[r²SCANh] Ti19Zn10O48 (P1, no. 1): calculated direct band gap = 4.25 eV, density = 4.43 g cm⁻³, E_compound − E_competing phases = 34 meV per atom
[DFT (r2SCAN)] KLa3S2F6 (P4mm): density = 4.78 g cm⁻³, E_compound − E_competing phases = 48 meV per atom, cohesive energy per atom = 5.68 eV per atom
[r²SCAN+rVV10] HfY14CaON15 (P4/mmm, no. 123): density = 6.13 g cm⁻³, E_compound − E_competing phases = 19 meV per atom, cohesive energy per atom = 6.62 eV per atom, D(EF) = 0.07 per eV per atom
[r²SCAN+rVV10] Cs3Cu2Br5 (Pnma): density = 4.44 g cm⁻³, E_compound − E_competing phases = -5 meV per atom, cohesive energy per atom = 3.19 eV per atom
[r²SCAN+rVV10] AgRbTe (P-1, no. 2), (001)-oriented surface: specific surface energy = 0.29 J/m²
[DFT (r2SCAN)] IrY2Si (Amm2, no. 38), (001)-oriented surface: specific surface energy = 1.04 J/m²
[hybrid DFT (HSE06)] Si4O7Te (P-62c, no. 190): calculated direct band gap = 3.73 eV
[DFT (r2SCAN)] Rh2CuGa4 (R3m), (01-15) surface: specific surface energy = 1.16 J/m²
[r²SCAN+rVV10] Sr3GeSi2O9 (C2/c, no. 15): density = 3.94 g cm⁻³, E_compound − E_competing phases = 9 meV per atom, cohesive energy per atom = 6.07 eV per atom
[DFT (r2SCAN)] Li31MnO8SCl15 (P4mm): density = 2.14 g cm⁻³, E_compound − E_competing phases = 29 meV per atom, cohesive energy per atom = 3.71 eV per atom
[DFT (r2SCAN)] B2SeS (R3m, no. 160), gap: HSE06, wavelength: 589, thickness: 500: calculated Kane energy at the minimum direct band gap = 1.63 eV
[hybrid DFT (HSE06)] InN (P63mc): calculated VBM–CBM gap = 0.56 eV; vs observed: InN (phase not stated): band gap = 0.7 eV (typical value)
[a learned potential, on a structure that the potential relaxed and DFT didn't] HgCu2GeTe4 (P2_1/m, no. 11): MLIP-relaxed volume (no DFT relaxation) = 27.49 Å³ per atom, MLFF formation energy E_form of the MLFF-optimised structure without DFT re-optimisation = -0.081 eV per atom, ML-potential decomposition energy (negative if stable, structure relaxed by the potential and not by DFT) = 81 meV per atom
[DFT (r2SCAN)] MnMoNbZr3Ge3 (P2_12_12_1, no. 19), (101)-oriented surface: specific surface energy = 2.02 J/m²
[r²SCAN+rVV10] CuRbSiS3 (C2/c, no. 15): density = 3.40 g cm⁻³, E_compound − E_competing phases = 29 meV per atom, cohesive energy per atom = 4.09 eV per atom
[r²SCAN+rVV10] ZnMg3O4 (I4/mmm, no. 139): density = 4.51 g cm⁻³, E_compound − E_competing phases = 16 meV per atom, cohesive energy per atom = 4.99 eV per atom